Compound & Theory & Remark & Result \\
\hline
MgSeTe (Te content 18.75%)/AlAsSb (Sb content 31.25%) heterostructure on InP(110) & HSE06 + SOC & - & VBO (MgSe0.8125Te0.1875 relative to AlAs0.6875Sb0.3125) -1.370 eV; calculated band gap of MgSe0.8125Te0.1875 2.955 eV; calculated band gap of AlAs0.6875Sb0.3125 1.586 eV \\
Ca0.5Pb0.5Hf0.25Sn0.75O3/K0.5Na0.5NbO3 on NdScO3(001) & a dielectric-dependent hybrid + SOC & - & VBO (Ca0.5Pb0.5Hf0.25Sn0.75O3 relative to K0.5Na0.5NbO3) 0.614 eV; calculated band gap of Ca0.5Pb0.5Hf0.25Sn0.75O3 4.164 eV; calculated band gap of K0.5Na0.5NbO3 2.911 eV \\
ZnS0.5625Se0.125Te0.3125/AlAsP (P content 6.25%) heterostructure on GaAs(110) & HSE06 + SOC & - & VBO (ZnS0.5625Se0.125Te0.3125 relative to AlAs0.9375P0.0625) -0.135 eV; calculated band gap of ZnS0.5625Se0.125Te0.3125 2.043 eV; calculated band gap of AlAs0.9375P0.0625 1.986 eV \\
ZnSeTe (Te content 37.5%)/InP heterostructure on InP(110) & HSE06 + SOC & - & VBO (ZnSe0.625Te0.375 relative to InP) 0.043 eV; calculated band gap of ZnSe0.625Te0.375 1.740 eV; calculated band gap of InP 1.384 eV \\
KNbO3/AgTa0.75Nb0.25O3 heterostructure on YScO3(001) & a dielectric-dependent hybrid + SOC & - & VBO (KNbO3 relative to AgTa0.75Nb0.25O3) -0.548 eV; calculated band gap of KNbO3 2.945 eV; calculated band gap of AgTa0.75Nb0.25O3 2.876 eV \\
β-(Al0.125Ga0.875)2O3/β-Al0.5In0.25Ga1.25O3 heterostructure on β-Ga2O3(010) & a dielectric-dependent hybrid + SOC & this method failed a lab check: barrier for holes & VBO (β-(Al0.125Ga0.875)2O3 relative to β-Al0.5In0.25Ga1.25O3) -0.069 eV \\
YInO3/BaTiO3 heterostructure on LaScO3(001) & a dielectric-dependent hybrid + SOC & - & VBO (YInO3 relative to BaTiO3) -0.152 eV; calculated band gap of YInO3 4.737 eV; calculated band gap of BaTiO3 3.100 eV \\
BaSnO3/LaSc0.5Y0.5O3 on BaSnO3(001) & a dielectric-dependent hybrid + SOC & - & VBO (BaSnO3 relative to LaSc0.5Y0.5O3) -0.476 eV; calculated band gap of BaSnO3 3.031 eV; calculated band gap of LaSc0.5Y0.5O3 6.567 eV \\
AgNbO3/K0.5Na0.5TaO3 on AgNbO3(001) & a dielectric-dependent hybrid + SOC & - & VBO (AgNbO3 relative to K0.5Na0.5TaO3) 0.999 eV; calculated band gap of AgNbO3 2.263 eV; calculated band gap of K0.5Na0.5TaO3 3.977 eV \\
β-Ga2O3/β-AlGaO3 heterostructure on β-Al1.25In0.25Ga0.5O3(001) & a dielectric-dependent hybrid + SOC & this method failed a lab check: barrier for holes & VBO (β-Ga2O3 relative to β-AlGaO3) 0.095 eV \\
Cd0.5625Mg0.4375S0.5Se0.5/InP on InP(110) & HSE06 + SOC & - & VBO (Cd0.5625Mg0.4375S0.5Se0.5 relative to InP) -1.024 eV; calculated band gap of Cd0.5625Mg0.4375S0.5Se0.5 2.530 eV; calculated band gap of InP 1.384 eV \\
KNbO3/Ba0.5Pb0.5Hf0.25Ti0.75O3 heterostructure on KNbO3(001) & a dielectric-dependent hybrid + SOC & - & VBO (KNbO3 relative to Ba0.5Pb0.5Hf0.25Ti0.75O3) -0.635 eV; calculated band gap of KNbO3 2.889 eV; calculated band gap of Ba0.5Pb0.5Hf0.25Ti0.75O3 2.752 eV \\